Calculated properties

Crystal & Space group & Case & Theory & Remark & Result \\
\hline
martensitic NbCo2Sn & - & neutral Sn monovacancy (V_Sn) (14-fold site), 32-site supercell & PBEsol & - & DOS within ~0.4 eV of E_F 0.815 states/eV per atom; spin polarization P close to the Fermi level -11.50 %; total magnetic moment per cell 7.781 μB; highest spin moment of any atom 0.912 μB \\
Ru2CuAl intermetallic & P4/mmm & - & BEEF-vdW & - & DOS within ~0.4 eV of E_F 0.978 states/eV per atom \\
barium ruthenium nickel oxide (Ba3Ru2NiO9) & P-3m1 & Mn substituting for Ru (Mn_Ru), 1/4 substitution & optB88-vdW & not the ground state & DOS within ~0.4 eV of E_F 0.450 states/eV per atom; spin polarization P close to the Fermi level 29.66 %; total magnetic moment per cell 14.1 μB; highest spin moment of any atom 2.562 μB \\
ScAu2AgGa2 & P-3m1 & - & PBEsol & - & DOS within ~0.4 eV of E_F 0.448 states/eV per atom \\